ZrTaOs2 (Fm-3m); r2SCAN meta-GGA; net spin moment 0.0 μB/atom
AlMn2Ni5 (P4/mmm); r2SCAN meta-GGA; net spin moment 1.3 μB/atom
tetragonal perovskite O3SnTi (P4mm); r2SCAN meta-GGA; shear modulus G 41 GPa; Young's modulus of elasticity 103 GPa
Cu3Rh2IrO6 (C2/m); r2SCAN meta-GGA; cell volume per atom 12 Å^3/atom
Mg3S4V (Cmmm); r2SCAN meta-GGA; ΔE_f -1.6 eV atom⁻¹
BaO7Ti3 (C2/c); r2SCAN meta-GGA; ΔE_f -3.4 eV atom⁻¹
(001) Co2N5Th3 surface (Immm); r2SCAN meta-GGA (remark: on (001), next to N and Th); dissociative adsorption barrier of gas-phase H2 (r2SCAN) 0.23 eV; energy barrier for H2 dissociation from the molecularly adsorbed state (r²SCAN) 0.31 eV; r²SCAN transition state energy for dissociative chemisorption of H2 0.23 eV; r2SCAN energy of H2 fragments coadsorbed on neighboring sites -0.12 eV
TaIr2 (Pnma); DFT-LDA; cell volume per atom 15 Å^3/atom
CdO3Po (R-3); r2SCAN meta-GGA; ΔE_f -1.1 eV atom⁻¹
(-111) AgGe4Lu7O20 surface (P-1); r2SCAN meta-GGA (remark: perhaps lowered by a distortion); surface energy per unit area 1.1 J/m^2
Al5N9Sn7Ti18 (Cm); r2SCAN meta-GGA; theoretical density 5.76 g cm⁻³; ΔE vs. competing phases 39 meV atom⁻¹; cohesive energy (E_coh) 5.42 eV atom⁻¹; N(E_F) 0.39 per eV per atom
(0001) AlGa2S2Se2 surface (P-3m1); band alignment in G0W0 (on r²SCAN's bands); G0W0 ionization potential of the most stable surface 8.44 eV; electron affinity χ at the G_0W_0 level 5.58 eV